Computed values

Within r2SCAN+rVV10//rev-vdW-DF2, EtCpH on Mo(110) (EtCpH: 1-ethylcyclopentadiene) (remark: the same calculation in rev-vdW-DF2 missed its lab check on binding energies) is found to have a Gibbs free energy change on adsorption (harmonic) at 200 °C and 10 Pa of -1.50 eV, a Gibbs free energy change on adsorption (harmonic) at 300 °C and 10 Pa of -1.20 eV and a Gibbs free energy change on adsorption (harmonic) at 400 °C and 10 Pa of -0.90 eV.
Ru(0001) with adsorbed BF3 was studied in r2SCAN+rVV10//rev-vdW-DF2 (remark: the same calculation in rev-vdW-DF2 missed its lab check on binding energies), where its Gibbs free energy change on adsorption (harmonic) at 200 °C and 10 Pa equals 0.71 eV, its Gibbs free energy change on adsorption (harmonic) at 300 °C and 10 Pa equals 0.91 eV and its Gibbs free energy change on adsorption (harmonic) at 400 °C and 10 Pa equals 1.11 eV.
Within r2SCAN+rVV10//rev-vdW-DF2, Ni(CH2CHCH2)Cp adsorbed on Ni/Si-terminated NiSi(111) (remark: the same calculation in rev-vdW-DF2 missed its lab check on binding energies) is found to have a Gibbs free energy change on adsorption (harmonic) at 200 °C and 10 Pa of -0.70 eV, a Gibbs free energy change on adsorption (harmonic) at 300 °C and 10 Pa of -0.41 eV and a Gibbs free energy change on adsorption (harmonic) at 400 °C and 10 Pa of -0.12 eV.
Within optB88-vdW//rev-vdW-DF2, C2H6 adsorbed on the Si-terminated (10-11) surface of hexagonal MoSi2 (remark: the same calculation in rev-vdW-DF2 missed its lab check on binding energies) is found to have a Gibbs free energy change on adsorption (harmonic) at 200 °C and 10 Pa of 0.64 eV, a Gibbs free energy change on adsorption (harmonic) at 300 °C and 10 Pa of 0.82 eV and a Gibbs free energy change on adsorption (harmonic) at 400 °C and 10 Pa of 1.00 eV.